We ran MS1 on orthorhombic TaNb3S8 (Immm, No. 71) (remark: doubtful: it includes the strain energy of another functional's geometry) and found that its energy of mixing ΔE_mix (reference states: NbS2 and TaS2, both in space group P42/mnm) is -2.633 meV per atom.